Computed values

When a neutral Mn-on-Zn antisite (next to 8 Rh and 6 Zn) in Zn4Rh3Mn (P4/mmm) (simulation box of 32 atoms) is calculated with PBEsol, the DOS near E_F (about ±0.4 eV) is 0.575 states/eV per atom, the spin polarization near the Fermi level is -7.19 %, the cell spin magnetic moment is 16.47 μB and the highest spin magnetic moment among all atomic sites is 3.185 μB.

When Ca2Ru3CoB4 (P-4m2) is calculated with r2SCAN+rVV10, the DOS near E_F (about ±0.4 eV) is 0.434 states/eV per atom.

We ran r2SCAN on Zr replacing Ti in Zn9Ti2La (R-3m) (12.5% Zr doping) and found that its DOS near E_F (about ±0.4 eV) is 0.403 states/eV per atom, its spin polarization near the Fermi level is -8.49 %, its cell spin magnetic moment is 12.18 μB and its highest spin magnetic moment among all atomic sites is 1.280 μB.

When a neutral Pd-on-Sn antisite in Pd2CuSn (P4/mmm) (32-atom cell) is calculated with HSE06, the DOS near E_F (about ±0.4 eV) is 0.249 states/eV per atom.

We ran PBEsol on CrTa2B2 (P4/mbm) and found that its DOS near E_F (about ±0.4 eV) is 0.299 states/eV per atom.

We ran PBEsol on Ni6HfGe6 (P6/mmm) and found that its DOS near E_F (about ±0.4 eV) is 0.581 states/eV per atom, its VRH shear modulus G is 71.92 GPa, its Hill Young's modulus E_H is 189.3 GPa, its elastic modulus C11 is 247.2 GPa, its elastic modulus C12 is 123.2 GPa and its elastic modulus C13 is 110.6 GPa.

We ran PBEsol on LiNb4O6 (Pmmm) and found that its DOS near E_F (about ±0.4 eV) is 0.275 states/eV per atom.

We ran r2SCAN on Cu replacing Zn in ZnYGe (P63/mmc) (site fraction 1/12) and found that its DOS near E_F (about ±0.4 eV) is 0.220 states/eV per atom.

When a neutral missing Sr atom (site 1 of 2) in Sr8Sb5Te (I-4) (simulation box of 28 atoms) is calculated with PBEsol, the DOS near E_F (about ±0.4 eV) is 0.645 states/eV per atom.

We ran PBEsol on a neutral missing Hf atom in GaRh2Hf (I4/mmm) (simulation box of 32 atoms) and found that its DOS near E_F (about ±0.4 eV) is 0.361 states/eV per atom.

When O replacing F (6-fold site) in PdRb2F5 (P4/mmm) (site fraction 1/20) is calculated with TM, the DOS near E_F (about ±0.4 eV) is 0.116 states/eV per atom.

When W2Nb3Ta3C4 (P3m1) is calculated with rev-vdW-DF2, the DOS near E_F (about ±0.4 eV) is 0.379 states/eV per atom.

When Au5Ir (P-1) is calculated with LDA, the DOS near E_F (about ±0.4 eV) is 0.546 states/eV per atom.

When the neutral La self-interstitial in SnPd6La2 (P-3) (simulation box of 27 atoms) is calculated with HSE06 (remark: doubtful: the average over energy may be far from the value at the Fermi level itself, and can even change the other way), the DOS near E_F (about ±0.4 eV) is 0.409 states/eV per atom.

When Zr replacing Ti in TiNb2Hf2C5 (R3m) (site fraction 1/4) is calculated with r2SCAN, the DOS near E_F (about ±0.4 eV) is 0.272 states/eV per atom.

We ran r2SCAN on a neutral missing Sc atom in CuScY (P31m) (simulation box of 27 atoms) and found that its DOS near E_F (about ±0.4 eV) is 0.845 states/eV per atom.

We ran r2SCAN+SOC on a neutral Pd-on-Te antisite in TaPd6Te (P4/mmm) (32-atom cell) and found that its DOS near E_F (about ±0.4 eV) is 0.461 states/eV per atom.

We ran SCAN+rVV10 on Bi replacing Nb (site 2 of 2) in Nb3Ca2O8 (C2/m) (site fraction 1/6) (remark: doubtful: the average over energy may be far from the value at the Fermi level itself, and can even change the other way) and found that its DOS near E_F (about ±0.4 eV) is 0.220 states/eV per atom.

When a neutral missing Fe atom in Zn2Fe2OTe3 (P2221) (simulation box of 32 atoms) is calculated with r2SCAN (remark: doubtful: it relaxed to a cell whose proportions differ from the given one's by over 8%), the DOS near E_F (about ±0.4 eV) is 0.329 states/eV per atom, the spin polarization near the Fermi level is -3.76 %, the cell spin magnetic moment is 3.557 μB and the highest spin magnetic moment among all atomic sites is 3.347 μB.

When ZrTa2N4 (Cmcm) is calculated with vdW-DF3-opt2, the DOS near E_F (about ±0.4 eV) is 0.384 states/eV per atom.

We ran PBEsol on Sr replacing Ba (18-fold site) in Ga5Ba3 (P63/mmc) (site fraction 1/12) and found that its DOS near E_F (about ±0.4 eV) is 0.436 states/eV per atom.

When Mo3Pb (Pm-3n) is calculated with MS-PBEl, the DOS near E_F (about ±0.4 eV) is 0.625 states/eV per atom.

When S replacing Se (next to 4 Ca and 2 Y) in YCaSe2 (P4/mmm) (12.5% S doping) is calculated with LDA, the DOS near E_F (about ±0.4 eV) is 0.318 states/eV per atom.

When AuNb2C (R-3m) is calculated with MS-PBEl, the DOS near E_F (about ±0.4 eV) is 0.498 states/eV per atom.